Calculated properties

| Formula | Symmetry | System | Theory | Remark | Result |
|---|---|---|---|---|---|
| clean Ru(0001) | - | reaction HfCp(OMe)3 → C8H13HfO3* + H* (by C-H scission; HfCp(OMe)3 = (cyclopentadienyl)trimethoxohafnium) at a full inhibitor layer of aniline (bound by aniline → C6H6N* + ½ H2; 1.9 per nm²), 1.57 nm² supercell, gas pressure 10 Pa | transition-state theory on rev-vdW-DF2//r2SCAN+rVV10 | not checked against measurements; assumes that the H is carried off; with estimated vibrations | common logarithm of the net per-site reaction rate in s⁻¹ at 150 °C, competition from other reactions ignored 0.1; common logarithm of the net per-site reaction rate in s⁻¹ at 250 °C, competition from other reactions ignored -1.1; common logarithm of the net per-site reaction rate in s⁻¹ at 350 °C, competition from other reactions ignored -1.9 |
| gas-phase reaction NbCl4(NH2) → NbCl4 + NH2 | - | - | ωB97M(2)//PBE0-D3(BJ) | not checked against measurements | bond strength as the dissociation enthalpy at T = 298 K 286.7 kJ/mol |
| SF4CF3 + F channel of gas-phase CF3SF5 dissociation | - | parent molecule: trifluoromethylsulfur pentafluoride | PBE0-D3(BJ)//ωB97X-D3(BJ) | not checked against measurements | BDE at 0 K 4.14 eV |
| adsorbed SiH4 on Si-terminated Mo3Si(110) | - | - | detailed balance with unit sticking on RPBE//rev-vdW-DF2 | the same calculation in rev-vdW-DF2 missed its lab check on binding energies | lg(k_des/s⁻¹) at T = 200 °C 8.0; lg(k_des/s⁻¹) at T = 300 °C 9.4; lg(k_des/s⁻¹) at T = 400 °C 10.4 |
| otherwise hydrogen-terminated Ge(110) surface | - | reaction SiH2Cl* + H* → SiH2* + HCl(g) (elimination from an adsorbed fragment; the group's Cl leaves with the other site's H) at two bonded surface atoms (Ge-SiH2Cl and Ge-H), surface cell area 1.36 nm² | HSE06-D3(BJ)//r2SCAN+rVV10 | not checked against measurements; other bonds change too | reverse barrier height with respect to the products in their adsorbed state 0.14 eV; overall reaction barrier, maximum energy rise from any state to a subsequent state, including product desorption 2.50 eV |
| amorphous In-Ga-Zn oxide (In:Ga:Zn = 1:3:6) | - | H on metal at an O vacancy holding one H (charge -1; with two electrons trapped on metals) | r2SCAN | such values missed their lab check, which had only other elements; a learned potential made the glass; some sites may ionize in a larger cell; some sites aren't minima in HSE06; some sites include a lasting rearrangement of the glass; most sites are probably less stable than at charge +1 | magnitude of the ²H NQCC C_Q, 12-site average 0.066 MHz; minimum magnitude of the ²H quadrupolar coupling constant C_Q over 12 sites 0.028 MHz; magnitude of the ²H NQCC C_Q, highest of 12 sites 0.096 MHz; standard deviation (1σ) of the magnitude of the ²H quadrupolar coupling constant C_Q over 12 sites 0.018 MHz; size of the quadrupole coupling C_Q of ²H (mean over the 4 sites where it's bonded to 1 Ga and 1 Zn) 0.076 MHz; size of the quadrupole coupling C_Q of ²H (mean over the 3 sites where it's bonded to 1 In and 1 Zn) 0.066 MHz |
| initially bare a-Al2O3 with 2.7 HF adsorbed per nm² | - | surface unit cell of 1.11 nm² | HSE06//r2SCAN+rVV10 | a rebuilt layer, which a real surface needn't reach; one patch of a glass that a learned potential made | ΔE_vac vs. the unmodified surface (referenced to the potential deep in the slab) 0.66 eV |
| In-Ga-Zn oxide (amorphous, 4:2:3 metal atomic ratio) | - | O atom (bonded to 2 In, 1 Ga and 1 Zn; 3.30 Å from the defect) at an O vacancy holding one H (charge +1; as H on metal; the missing O was bonded to 3 In; nearest metals In at 2.0 Å, In at 2.2 Å, In at 2.2 Å, Ga at 3.0 Å and Zn at 3.1 Å) | LAK on r2SCAN geometries | such values missed their lab check; a learned potential made the glass | C_Q(¹⁷O) -2.55 MHz |
| copper (Cu) | Fm-3m | substitutional W-Cl pair (both on Cu sites), 108-site supercell, 3.96 Å apart, on lattice sites 3.57 Å apart, sharing no host neighbours | PBEsol on rescaled r2SCAN geometries | the same calculation in r2SCAN missed its lab check on indium's pairs in Cu and Ag | binding energy E_b (positive values indicate an attractive interaction) -0.098 eV |
| N DB with two Si back bonds near the Si3N4/(001) Si interface | - | in the amorphous Si3N4, 3.4 Å away from interface 1 | r2SCAN | one site in one model; shallow levels aren't counted | stable charge state throughout the Si band gap -1 e |
| gaseous SiMe3(CH2Ph)⁺ | - | doublet, cation of: (benzyl)trimethylsilane | ωB97X-D3(BJ) | - | smallest silicon–carbon internuclear separation (central atom to ligand) 1.853 Å; center-to-ligand d_max(Si–C) 2.037 Å; minimum C-Si-C angle 101 °; maximum C-Si-C angle 114 ° |
| CH3C(CH2)CH3 adsorbed on Si-terminated tetragonal MoSi2(112) | - | - | r2SCAN+rVV10//rev-vdW-DF2 | the same calculation in rev-vdW-DF2 missed its lab check | chemisorption or physisorption energy (negative if bound) -1.34 eV; formation energy referenced to gas-phase CH4 and H2 2.37 eV |
| α-AlF3(01-12) at its sixfold site | - | ligand transfer F* + SiCl4 → Cl* + SiFCl3, which hands Cl to a top Al atom (originally bonded to 6 F; already with 2 Cl in place of as many F), 1.92 nm² cell | r2SCAN+rVV10 | other bonds change too; the ligand ends on another atom | reaction ZPE change, ΔZPE_rxn (separated products minus separated reactants) 0.01 eV |
| a-In-Zn-O (cation ratio In:Zn = 1:2) | - | O atom (bonded to 3 Zn; 3.44 Å from the defect) at an O vacancy (charge +2; the missing O was bonded to 3 In and 1 Zn; nearest metals In at 2.3 Å, Zn at 2.5 Å, In at 2.7 Å, In at 3.2 Å and In at 3.3 Å) | HSE06 on r2SCAN geometries | such values missed their lab check; a learned potential made the glass | C_Q(¹⁷O) 4.88 MHz |
| bare (010) surface of NiSi (space group Pnma, b < a and b < c) | - | S atom (in F3S; bonded to 3 F, and to Ni of the surface) of reacted SF6 (split into F3S (on Ni) and 3 × F (on Si)), θ = 0.89 nm⁻² | r2SCAN ΔSCF on r2SCAN+rVV10 geometries | not checked against measurements; the thin slab distorts; the surface is metastable, as it has a lower form; other products may be lower | S 2p3/2 chemical shift from sulfur bonded to 6 F in the free SF6 molecule, vacuum-referenced by adding the adsorbate-free surface's work function -7.82 eV; S 2p3/2 BE shift due to initial-state effects, relative to S with bonds to 6 F in SF6 vapor, with the adsorbate-free surface's WF added -3.22 eV; relaxation contribution to the S 2p3/2 chemical shift relative to S bonded to 6 F in the free SF6 molecule, after addition of the adsorbate-free substrate's work function -4.60 eV |
| the reaction SiClI3* → SiClI2* + I* on Si-terminated C54-TiSi2(111) | - | - | optB88-vdW//rev-vdW-DF2 | not checked against measurements | ΔE_rxn (species adsorbed separately) -1.16 eV |
| gas-phase reaction Ir(acac)(cod) + H2 → IrH(cod) + Hacac | - | acac: acetylacetonato, cod: 1,5-cyclooctadiene | transition-state theory on r2SCAN-D4//ωB97M-V | not checked against measurements; the saddle lies below the separated products; oxidative addition wasn't searched | log10 of the pseudo-first-order rate constant in s⁻¹ at 100 Pa of co-reactant and 200 °C -9.8; log10 of the pseudo-first-order rate constant in s⁻¹ at 100 Pa of co-reactant and 300 °C -6.1; log10 of the pseudo-first-order rate constant in s⁻¹ at 100 Pa of co-reactant and 400 °C -3.5 |
| gas-phase reaction Nb(nPr)F4 → NbF4 + nPr | - | - | a collision-limit estimate on PBE0-D3(BJ) | not checked against measurements | log10 k_∞ (s⁻¹), upper bound, 200 °C -3.5; log10 k_∞ (s⁻¹), upper bound, 300 °C 0.6; log10 k_∞ (s⁻¹), upper bound, 400 °C 3.5 |
| β-silicon nitride | - | As interstitial (As(i)), +2 charge state with 1 unpaired spin, without phonon-carrier scattering, isotropic average | PBEsol (partly with r2SCAN force constants) + T-matrix and Boltzmann transport | the same calculation in r2SCAN missed its lab check on dopants that give free carriers; the defect's scattering is probably a little low; leaves out scattering by the defect's spin or reorientation; this method makes the pure crystal's conductivity far too high; a defect's relative effect may be much too large; rough, as an atom is too loosely held to be harmonic | defect concentration giving Δκ_L/κ_L,0 = −10% at 300 K 1.2e+19 cm⁻³; defect concentration giving Δκ_L/κ_L,0 = −50% at 300 K 1.7e+20 cm⁻³ |
| InF3 (01-12) surface | - | vacancy left by removing a top In atom (originally bonded to 6 F) and 3 F, surface unit cell of 1.17 nm² | RPBE//r2SCAN+rVV10 | not checked against measurements | change in energy once the other metal atoms can change sites -0.73 eV |
| gas-phase dissociative electron attachment e⁻ + Ta(NtBu) → Ta + NtBu⁻ | - | - | CCSD(T)//ωB97X-D3(BJ) | not checked against measurements; an atom's spin-orbit lowering may be too small | thermodynamic threshold energy at 0 K 5.59 eV |
| (3-aminopropyl)triethoxysilane adsorbed on bare RuO2(110) | - | adsorbed without dissociation, 0.85/nm² | r2SCAN+rVV10 | the slab's magnetism is unchecked; the slab's magnetism is probably much exaggerated; at best metastable, as a reacted form is lower in r2SCAN+rVV10 | shortest C_ads–Ru_surf bond distance 2.57 Å; shortest O_ads–Ru_surf bond distance 2.25 Å; shortest N_ads–Ru_surf bond distance 2.16 Å; shortest H_ads–Ru_surf bond distance 2.06 Å; d_min(H···O) for N-H···O hydrogen bonds donated by the adsorbate 2.10 Å; largest adsorption-induced change in Si-O bond length 0.069 Å |
| decomposition of surface-bound CH3C(O)CHCCH2 to surface-bound CH3C(CH)O and CH2C on silicon-terminated NiSi2(111) | - | - | r2SCAN+rVV10//rev-vdW-DF2 | the same calculation in rev-vdW-DF2 missed its lab check | intrinsic activation energy of the surface step, from the adsorbed reactant 1.53 eV; transition-state energy relative to the gas-phase reactant -1.66 eV |
| SrTiO3 perovskite with 2 H_i and 1 V_Sr per 8 f.u. | - | most stable configuration found, fully relaxed, Pm symmetry, pseudocubic a ≤ b ≤ c, clamped single-domain values at 0 K | PBEsol | the same calculation in r2SCAN+rVV10 missed its lab check; the cell is polar, so this may be a frozen ferroelectric's response; omits the quantum motion that keeps real SrTiO3 non-polar | smallest principal value of the zero-frequency dielectric tensor 37.5; median eigenvalue of the static permittivity tensor ε_s 119; static relative permittivity ε_r (maximum principal value) 211 |
| a Ge dangling bond (backed by two Ge and one O) with P in place of the Ge near the interface of SiO2 on Ge(001) | - | 0.6 Å into the Ge from interface 1 | r2SCAN | one site in one model; shallow levels aren't counted | stable charge state throughout the Ge band gap 0.00 e |
| cubic yttrium oxide | Ia-3 | As interstitial (As(i)), at the chemical-potential limit giving the lowest formation energy, Δμ(As) = 0 eV (elemental reference) | r2SCAN with HSE06 band edges | a lower state may be missing; not checked against measurements | formation energy for E_F in the middle of the band gap 4.46 eV |
| reaction Rh(MeCp)(chd)* → Rh(cyclo[C(CH2)CHCHCHCH])(chd)* + H* on Rh(111) | - | chd: 1,3-cyclohexadiene | r2SCAN+rVV10//rev-vdW-DF2 | the same calculation in rev-vdW-DF2 missed its lab check; the slab's lower magnetic state isn't used | intrinsic activation energy of the surface step, from the adsorbed reactant 0.31 eV; transition-state energy relative to the gas-phase reactant -1.42 eV |
| zinc blende ZnO doped with Sc on 4.17% of cation sites, charge-compensated by cation vacancies on 2.08% of cation sites | - | fully relaxed, single Zn45Sc2O48 SQS | r2SCAN+rVV10 | - | average effective coordination number of Zn 4.0; d_mean(Zn), bond length 1.965 Å; average effective coordination number of Sc 3.9; d_mean(Sc), bond length 1.979 Å; average effective coordination number of O 3.9; d_mean(O), bond length 1.966 Å |
| addition MoO2Cl2(g) + HCHO(g) → Mo(HCOO)(OH)Cl2(g) | - | - | CCSD(T)//ωB97X-D3(BJ) | not checked against measurements; its basis overbinds saddles with such heavy atoms, so the barrier is probably too low | relative enthalpy ΔH of the singlet TS in step 2 of 2 at 298 K (separated reactants as zero) 196.0 kJ/mol |
| amorphous SiOCN with 11% H (modelled as Si40O40N18C10H14) | - | one Ne atom, at one cell's bottleneck, in a ring of 11 Si, 2 C, 2 N and 7 O atoms, centred 2.25 Å from the nearest atom of the undisturbed glass, closest contact Ne to H 2.30 Å, at the transition state | r2SCAN+rVV10 | the glass is a bond-switching model; the top is approximate, as no saddle converged | Ne Bader charge -0.02 e; largest single-atom displacement of the glass network 0.06 Å; strain energy E_strain of the host glass 0.01 eV |
| a-BN (sp²) | - | reaction B-N + NH3 → B-NH2 + H-N of one molecule with one B-N bond, in the product formed at one 1.48 Å bond chosen for its low-lying saddle point, between the attacked B (bonded to 3 N) and the leaving N (bonded to 3 B, at 102° and 143° to the bond) | r2SCAN+rVV10 | the glass is a bond-switching model; other bonds change too | q_Bader(attacked B) 2.27 e; Bader charge on the leaving N atom -1.94 e; partial charge (Bader) on the molecule's N -1.64 e; net Bader charge on the transferring H 0.42 e |
| gas-phase dissociative electron attachment e⁻ + Si(allyl)Me3 → Si(allyl)Me2 + CH3⁻ | - | - | r2SCAN-D4//ωB97X-D3(BJ) | not checked against measurements | thermodynamic threshold energy at 0 K 3.60 eV |